DFT results

Within DFT (r2SCAN), TiTaMo6 in P4/mmm is found to have a mean interband ε2 from 800 to 2500 nm of 40.

TaNiAu in C2/m was studied in DFT (r2SCAN), where its mean interband ε2 from 800 to 2500 nm equals 21.

Zr3Tc2Au in P4/mmm was studied in DFT (r2SCAN), where its mean interband ε2 from 800 to 2500 nm equals 25.

Within DFT (r2SCAN), Sc2Rh5B2As in P4/mbm is found to have a mean interband ε2 from 800 to 2500 nm of 27.